[MACE-MPA-0 (machine-learned potential)] ScAlO3 (R3c): elastic constant C44 = 101.5 GPa, Poisson's ratio (Hill average) = 0.260, longitudinal speed of sound in a polycrystal = 8.927 km/s, transverse speed of sound in a polycrystal = 5.086 km/s, elastic Debye temperature = 780.6 K [measured: ScAlO3 (perovskite, Pnma): longitudinal speed of sound = 10.08 km/s (isotropic aggregate value), transverse speed of sound = 5.72 km/s (isotropic aggregate)]
[DFT-PBEsol] NiCuSi (F-43m): elastic constant C44 = 20.14 GPa, Poisson's ratio (Hill average) = 0.441, longitudinal speed of sound in a polycrystal = 5.375 km/s, transverse speed of sound in a polycrystal = 1.745 km/s, elastic Debye temperature = 252.1 K
[PET-OMat-S (machine-learned potential)] CuNiTe2 (P-3m1): elastic constant C44 = 19.60 GPa, Poisson's ratio (Hill average) = 0.380, longitudinal speed of sound in a polycrystal = 3.756 km/s, transverse speed of sound in a polycrystal = 1.652 km/s, elastic Debye temperature = 205.9 K
[SevenNet-l3i5 (machine-learned potential)] CaYAsS (P4/mmm): elastic constant C44 = 29.68 GPa
[PET-OMAD-S (machine-learned potential)] K5Ca2Bi3 (I4/mmm): elastic constant C44 = 10.67 GPa, Poisson's ratio (Hill average) = 0.247, longitudinal speed of sound in a polycrystal = 2.784 km/s, transverse speed of sound in a polycrystal = 1.613 km/s, elastic Debye temperature = 155.7 K
[Stillinger-Weber (force field)] Cd5S2SeTe2 (R3m): elastic constant C44 = 26.13 GPa, Poisson's ratio (Hill average) = 0.270, longitudinal speed of sound in a polycrystal = 3.929 km/s, transverse speed of sound in a polycrystal = 2.207 km/s, elastic Debye temperature = 238.4 K
[PET-OMAD-S+D3(BJ) (machine-learned potential)] CdPSe3 (R-3): elastic constant C44 = 14.59 GPa, Poisson's ratio (Hill average) = 0.280
[DFT-PBEsol] Cd2PI (P3m1): elastic constant C44 = 1.67 GPa
[PET-OMat-S (machine-learned potential)] In4Ga4As4BiSb3 (R3m): elastic constant C44 = 21.81 GPa, highest zone-centre vibration of the computed cell = 227.1 cm⁻¹, energy of mixing from InGaAsBi and InGaAsSb in the R3m structure = 1.082 meV/atom, Poisson's ratio (Hill average) = 0.260, longitudinal speed of sound in a polycrystal = 3.750 km/s, transverse speed of sound in a polycrystal = 2.136 km/s
[Stillinger-Weber (force field)] Cd5S2Se2Te (I-4m2): elastic constant C44 = 36.05 GPa, Poisson's ratio (Hill average) = 0.258, longitudinal speed of sound in a polycrystal = 4.144 km/s, transverse speed of sound in a polycrystal = 2.366 km/s, elastic Debye temperature = 258.9 K
[SevenNet-l3i5 (machine-learned potential)] LiNbS3 (R-3): elastic constant C44 = 11.33 GPa, Poisson's ratio (Hill average) = 0.313, longitudinal speed of sound in a polycrystal = 4.170 km/s, transverse speed of sound in a polycrystal = 2.177 km/s, elastic Debye temperature = 266.3 K
[MACE-MPA-0 (machine-learned potential)] In4AlGa3P8 (P3m1): elastic constant C44 = 31.83 GPa, highest zone-centre vibration of the computed cell = 389.7 cm⁻¹, energy of mixing from InGaP2 and InAlP2 in the P3m1 structure = -1.423 meV/atom, Poisson's ratio (Hill average) = 0.295, Vickers hardness (empirical estimate) = 5.206 GPa, longitudinal speed of sound in a polycrystal = 5.362 km/s
[SevenNet-l3i5 (machine-learned potential)] Ag3Al4 (I4/mmm): elastic constant C44 = 20.88 GPa, Poisson's ratio (Hill average) = 0.399
[PET-OMAD-S (machine-learned potential)] Ga2Al3As4Sb (R3m): elastic constant C44 = 29.79 GPa
[MACE-MPA-0 (machine-learned potential)] TiNb2CN2 (I4mm): elastic constant C44 = 107.2 GPa
[Stillinger-Weber (force field)] Zn6Te4SSe (P-4m2): elastic constant C44 = 31.73 GPa, highest zone-centre vibration of the computed cell = 410.5 cm⁻¹, energy of mixing from Zn6S5Se and Zn6Te5Se in the P-4m2 structure = 19.76 meV/atom